Relaxed structures from a DFT study of cyclo[C(O)CCHCHCCCH2CH2] adsorbed on Ir(100)

They can include metastable forms and reference structures, such as a clean host or a free molecule. Learned potentials proposed many of the starting structures, and made any amorphous part.

A slab (C8H6Ir80O), relaxed in rev-vdW-DF2 with the first 48 atoms held:
95
Lattice="10.9144 0 0 0 10.9144 0 0 0 25" pbc="T T F"
Ir 0 0 6
Ir 2.729 0 6
Ir 5.457 0 6
Ir 8.186 0 6
Ir 0 2.729 6
Ir 2.729 2.729 6
Ir 5.457 2.729 6
Ir 8.186 2.729 6
Ir 0 5.457 6
Ir 2.729 5.457 6
Ir 5.457 5.457 6
Ir 8.186 5.457 6
Ir 0 8.186 6
Ir 2.729 8.186 6
Ir 5.457 8.186 6
Ir 8.186 8.186 6
Ir 1.364 1.364 7.929
Ir 4.093 1.364 7.929
Ir 6.822 1.364 7.929
Ir 9.55 1.364 7.929
Ir 1.364 4.093 7.929
Ir 4.093 4.093 7.929
Ir 6.822 4.093 7.929
Ir 9.55 4.093 7.929
Ir 1.364 6.822 7.929
Ir 4.093 6.822 7.929
Ir 6.822 6.822 7.929
Ir 9.55 6.822 7.929
Ir 1.364 9.55 7.929
Ir 4.093 9.55 7.929
Ir 6.822 9.55 7.929
Ir 9.55 9.55 7.929
Ir 0 0 9.859
Ir 2.729 0 9.859
Ir 5.457 0 9.859
Ir 8.186 0 9.859
Ir 0 2.729 9.859
Ir 2.729 2.729 9.859
Ir 5.457 2.729 9.859
Ir 8.186 2.729 9.859
Ir 0 5.457 9.859
Ir 2.729 5.457 9.859
Ir 5.457 5.457 9.859
Ir 8.186 5.457 9.859
Ir 0 8.186 9.859
Ir 2.729 8.186 9.859
Ir 5.457 8.186 9.859
Ir 8.186 8.186 9.859
Ir 4.088 1.343 11.831
Ir 6.832 1.337 11.841
Ir 1.391 1.378 11.801
Ir 9.529 1.375 11.794
Ir 1.367 4.101 11.809
Ir 4.092 4.085 11.808
Ir 6.822 4.085 11.801
Ir 9.548 4.102 11.805
Ir 1.367 6.825 11.825
Ir 4.098 6.819 11.801
Ir 6.841 6.836 11.83
Ir 9.554 6.819 11.818
Ir 6.816 9.547 11.823
Ir 9.544 9.541 11.823
Ir 1.367 9.553 11.802
Ir 4.076 9.552 11.834
Ir 10.902 0.126 13.598
Ir 2.736 2.718 13.641
Ir 5.454 2.724 13.635
Ir 8.182 2.747 13.635
Ir 0 2.757 13.618
Ir 2.775 5.396 13.637
Ir 5.468 5.444 13.632
Ir 8.175 5.428 13.637
Ir 5.457 8.177 13.627
Ir 8.179 0.051 13.708
Ir 0.021 5.429 13.716
Ir 8.154 8.117 13.702
Ir 5.451 10.91 13.655
Ir 2.821 8.127 13.756
Ir 10.837 8.2 13.84
Ir 2.668 10.87 13.76
C 1.508 7.558 15.182
C 0.137 9.929 15.199
C 0.42 6.662 15.303
O 8.643 9.47 15.325
C 1.57 10.002 15.63
C 9.947 9.119 15.651
C 2.2 8.675 15.78
H 9.5 6.188 16.289
H 1.799 10.755 16.396
C 10.425 6.737 16.52
H 2.988 8.526 16.525
C 10.084 8.207 16.873
H 10.898 6.233 17.381
H 9.141 8.246 17.438
H 10.872 8.63 17.516

A slab (C8H6Ir80O), relaxed in rev-vdW-DF2 with the first 48 atoms held:
95
Lattice="10.9144 0 0 0 10.9144 0 0 0 25" pbc="T T F"
Ir 0 0 6
Ir 2.729 0 6
Ir 5.457 0 6
Ir 8.186 0 6
Ir 0 2.729 6
Ir 2.729 2.729 6
Ir 5.457 2.729 6
Ir 8.186 2.729 6
Ir 0 5.457 6
Ir 2.729 5.457 6
Ir 5.457 5.457 6
Ir 8.186 5.457 6
Ir 0 8.186 6
Ir 2.729 8.186 6
Ir 5.457 8.186 6
Ir 8.186 8.186 6
Ir 1.364 1.364 7.929
Ir 4.093 1.364 7.929
Ir 6.822 1.364 7.929
Ir 9.55 1.364 7.929
Ir 1.364 4.093 7.929
Ir 4.093 4.093 7.929
Ir 6.822 4.093 7.929
Ir 9.55 4.093 7.929
Ir 1.364 6.822 7.929
Ir 4.093 6.822 7.929
Ir 6.822 6.822 7.929
Ir 9.55 6.822 7.929
Ir 1.364 9.55 7.929
Ir 4.093 9.55 7.929
Ir 6.822 9.55 7.929
Ir 9.55 9.55 7.929
Ir 0 0 9.859
Ir 2.729 0 9.859
Ir 5.457 0 9.859
Ir 8.186 0 9.859
Ir 0 2.729 9.859
Ir 2.729 2.729 9.859
Ir 5.457 2.729 9.859
Ir 8.186 2.729 9.859
Ir 0 5.457 9.859
Ir 2.729 5.457 9.859
Ir 5.457 5.457 9.859
Ir 8.186 5.457 9.859
Ir 0 8.186 9.859
Ir 2.729 8.186 9.859
Ir 5.457 8.186 9.859
Ir 8.186 8.186 9.859
Ir 9.53 1.335 11.785
Ir 1.377 1.371 11.812
Ir 4.082 1.394 11.833
Ir 6.807 1.359 11.802
Ir 1.362 4.094 11.802
Ir 4.071 4.11 11.848
Ir 6.828 4.11 11.831
Ir 9.533 4.078 11.793
Ir 1.37 6.83 11.812
Ir 4.089 6.824 11.815
Ir 6.826 6.824 11.822
Ir 9.556 6.817 11.822
Ir 6.853 9.523 11.846
Ir 9.558 9.535 11.82
Ir 1.378 9.568 11.798
Ir 4.101 9.564 11.809
Ir 2.736 0.032 13.641
Ir 5.461 0.007 13.638
Ir 8.188 0.014 13.638
Ir 5.464 2.729 13.649
Ir 8.165 2.691 13.626
Ir 10.89 2.665 13.633
Ir 5.459 5.469 13.635
Ir 5.465 8.191 13.641
Ir 2.769 8.255 13.63
Ir 0.005 10.91 13.626
Ir 8.154 5.396 13.692
Ir 0.069 8.241 13.685
Ir 8.223 8.216 13.715
Ir 2.717 2.757 13.788
Ir 10.834 5.342 13.778
Ir 2.753 5.539 13.781
C 0.455 3.856 15.2
C 1.879 4.1 15.201
C 0.342 6.89 15.18
O 8.772 6.71 15.332
C 10.04 6.234 15.63
C 1.742 6.592 15.651
C 2.416 5.303 15.848
H 2.255 7.438 16.133
H 9.625 3.264 16.277
C 10.524 3.87 16.464
H 3.326 5.283 16.451
C 10.091 5.304 16.84
H 0.164 3.393 17.291
H 9.098 5.292 17.311
H 10.797 5.742 17.564
